First-principles data

Within DFT-r2SCAN, a Ga atom (bonded to 4 O; 3.72 Å from the defect) at an O vacancy (charge 0; the missing O was bonded to 1 Ga and 2 Zn; nearest metals Ga at 1.4 Å, Zn at 1.8 Å, Zn at 1.9 Å, Ga at 2.9 Å and Ga at 3.0 Å) in amorphous InGaZnO4 (cooled at 3 K/ps) (remark: not checked against measurements; a learned potential made the glass; with the core hole its sign may differ) is found to have an initial-state Ga 1s binding-energy shift (relative to its element's mean in the defect-free film) of -0.07 eV and an initial-state Ga 1s binding-energy shift (relative to the same atom without the defect) of -0.01 eV.